Calculated properties

At the HSE06 + spin-orbit coupling level, hole transport in CsAgBr2 in #63 shows a Seebeck coefficient at 900 K and a carrier concentration of 1e+18 cm⁻³ of 749 uV/K, a Seebeck coefficient at 900 K and a carrier concentration of 1e+19 cm⁻³ of 550 uV/K, a Seebeck coefficient at 900 K and a carrier concentration of 1e+20 cm⁻³ of 352 uV/K and a Seebeck coefficient at 900 K and a carrier concentration of 1e+21 cm⁻³ of 154 uV/K.
According to r2SCAN + spin-orbit coupling, hole transport in ThSe2 in #62 (remark: The undoped crystal's own electrons and holes change the coefficient by 10 μV/K or more up to 10¹⁸ per cm³ at 900 K, and the second set's often at heavier doping and lower temperature too. Those values hang on the gap, and on giving electrons and holes the same relaxation time. r2SCAN usually makes a gap too narrow. HSE06 gives these bands a gap of 1.03 eV) has a Seebeck coefficient at 900 K and a carrier concentration of 1e+18 cm⁻³ of 411 uV/K, a Seebeck coefficient at 900 K and a carrier concentration of 1e+19 cm⁻³ of 455 uV/K, a Seebeck coefficient at 900 K and a carrier concentration of 1e+20 cm⁻³ of 274 uV/K and a Seebeck coefficient at 900 K and a carrier concentration of 1e+21 cm⁻³ of 116 uV/K.